Simulation summary

Within GGA-PBEsol, FeNi3Ag intermetallic [Cmcm] is found to have a lowest optical phonon at the zone centre (negative if imaginary) of 104.9 cm⁻¹.
Within HSE, Bi2SbS2 [C2/m] is found to have a calculated smallest direct gap of 0.794 eV.
CdGeP2 [Amm2] was studied in r²SCAN, where its density of states within about 0.4 eV of the Fermi level equals 0.222 states/eV per atom.
C10H18Br2N4S2Sn [P-1] (under uniaxial strain of +1.2% in the [010] direction) was studied in HSE06+D3(BJ) (remark: doubtful: the cells may differ in a second way, such as a distortion that only some of them made, so their differences needn't come from the stated change), where its calculated band gap equals 4.60 eV.
Within GGA-PBEsol, RbNaCdTe2 (rubidium sodium cadmium telluride) [C2] is found to have a volume of 33.6 Å³ per atom.
Within r²SCAN, PtFe4Ni3 intermetallic [C2] is found to have a density of 10.31 g/cm³, a mean distance to the nearest neighbour of 2.467 Å, a lattice constant a of 5.101 Å, a lattice constant b of 10.19 Å, a lattice constant c of 4.460 Å and a β of the conventional cell of 124.3 °.
CrHfF6 (chromium hafnium fluoride) [I4/mmm] (antiferromagnetic order between adjacent (101) planes) was studied in SCAN+rVV10 (remark: doubtful: it includes the strain energy of another functional's geometry), where its energy relative to the ferromagnetic start equals -0.79 meV per Cr atom.
CaB2S4 [I4/m] was studied in r²SCAN, where its lattice constant a equals 7.137 Å, its lattice constant c equals 5.144 Å, its density equals 2.408 g/cm³ and its mean distance to the nearest neighbour equals 2.061 Å.